Calculated properties

orthorhombic Al5Cu3 (space group Fmm2, orthorhombic); BLYP; electronic DOS in a window of about ±0.2 eV centered on the Fermi energy 0.320 states/eV per atom
orthorhombic P2W (space group Cmc21, orthorhombic), (001) in-plane biaxial strain of +1%; r2SCAN; lowest Γ-point phonon frequency excluding acoustic modes (imaginary reported as negative) 158.9 cm-1
cubic BiIn4Sb3 (space group P-43m, cubic), uniaxially strained by +1.6% along [001]; PBEsol (remark: without LO-TO splitting); highest-frequency Γ mode without LO–TO splitting 166 cm-1
orthorhombic AuPd3W2 (space group Pmm2, orthorhombic); r2SCAN; volumetric mass density 16.07 g cm⁻³; ⟨dNN⟩ 2.704 Å; lattice parameter a 2.769 Å; unit cell dimension b 3.999 Å; lattice constant c 8.245 Å; average nearest-neighbor distance at the 12-coordinate Au site 2.803 Å